Computed values

At the r2SCAN level, sodium germanide(1 3 0) surface (I4$_1$/a) shows a vacuum work function of 2.82 eV.
At the r2SCAN level, Ir$_3$Rb$_2$Ge$_2$As(0 1 0) surface (Cmcm) shows a vacuum work function of 1.66 eV.
At the r2SCAN level, the (110) surface of OsSi (Pm-3m) shows a vacuum work function of 5.10 eV.
According to PBEsol, Cu$_2$Ca$_4$Te$_3$(01$\bar{1}$3) surface (P$\bar{3}$m1) has a vacuum work function of 3.25 eV.
At the r2SCAN+rVV10 level, the (100) surface of Sc3RuBr4 (I4/m) shows a vacuum work function of 4.29 eV.
At the r2SCAN level, the (01-18) surface of ScTi2Mo2Tc2 (R-3m) shows a vacuum work function of 3.51 eV.
According to LDA, Pd$_3$LaS$_4$(1 1 1) surface (Pm$\bar{3}$n) has a vacuum work function of 4.55 eV.
According to r2SCAN, Sc$_2$B$_3$C(1 1 1) surface (Cmcm) has a vacuum work function of 3.74 eV.
According to r2SCAN, Ni$_2$Fe$_5$Nb$_4$Si(0 0 1) surface (C2/m) has a vacuum work function of 4.14 eV.
At the r2SCAN+rVV10 level, Zr$_2$Hf$_2$CsN$_5$(0001) surface (P6$_3$/mmc) shows a vacuum work function of 2.34 eV.
According to r2SCAN, GaHf$_5$Ge$_3$(10$\bar{1}$2) surface (P6$_3$/mcm) has a vacuum work function of 4.06 eV.
At the r2SCAN+rVV10 level, Bi$_4$SnIn$_4$(3 0 1) surface (I4/m) shows a vacuum work function of 4.11 eV.
At the r2SCAN level, the (101) surface of Sc2Os (I4/mcm) shows a vacuum work function of 3.71 eV.
At the r2SCAN level, IrReHf$_2$(2 1 1) surface (Fm$\bar{3}$m) shows a vacuum work function of 3.73 eV.
According to r2SCAN, the (110) surface of Y3Ni2RhSb3 (Imm2) (no spin) has a vacuum work function of 3.73 eV.
At the r2SCAN level, the (210) surface of Nb3Sb (Pm-3n) shows a vacuum work function of 4.11 eV.